InGaZnO4 quenched into the amorphous state at 3 K ps⁻¹, O atom (neighbours Zn at 1.99 Å (which has 5 O), Zn at 2.03 Å (5 O), Zn at 2.06 Å (4 O), In at 2.19 Å (4 O); 3.07 Å from the defect) at an O vacancy holding one H (charge 0; as H on metal; the missing O was bonded to 1 In, 1 Ga and 1 Zn; nearest metals Ga at 2.0 Å, In at 2.0 Å, Zn at 2.1 Å, Zn at 2.8 Å and Ga at 3.0 Å) | r2SCAN (remark: a learned potential made the glass; it may ionize in a larger cell; this form is never the stable one in HSE06) | local s spin magnetization inside the PAW sphere 0.008 electrons | p-electron spin moment of the atom within its PAW sphere 0.047 electrons